{"formula": "La3SbBi2", "sg": "P-3m1", "xc": "HSE06", "electronic density of states near the Fermi level (within about 0.2 eV) [states/eV per atom]": 0.081, "arithmetic mean of the Voigt and Reuss shear moduli [GPa]": 31.14, "E_Hill [GPa]": 78.06, "C11 [GPa]": 91.95, "C12 [GPa]": 27.14, "C13 [GPa]": 39.25}
{"formula": "trigonal barium strontium telluride Ba₂SrTe₃", "sg": "P-3m1", "xc": "PBEsol", "enthalpy of formation [eV/atom]": -1.77}